DFT results

formula & space group & functional & volume per atom [A^3/atom] \\
\hline
In6PAs5 & Cm & GFN1-xTB (tight binding) & 27.8 \\
Nb2Pt2Ag5Pd3 & Cm & optB88-vdW & 16.6 \\
InGaAl4P6 & P1 & GFN1-xTB (tight binding) & 22.3 \\
CaBi2F8 & I4/mmm & HSE06 & 15.9 \\
LaNiGa3 & I-4m2 & PBEsol & 18.1 \\
Pd6AgBi & P4/mmm & PBEsol & 15.9 \\
Zr3C2O & C2/m & PBEsol & 12.5 \\
CdHgTe2 & Fdd2 & HSE06 & 35.4 \\
U4Sb4BiAs3 & I-42m & PET-OMat-S (machine-learned potential) & 25.3 \\
NaMg2InSe4 & Ama2 & mBEEF & 28.2 \\
LaPd & P21/m & optB88-vdW & 26.2 \\
BeZn2CdSeTe3 & Cm & PET-OMAD-S (machine-learned potential) & 26.4 \\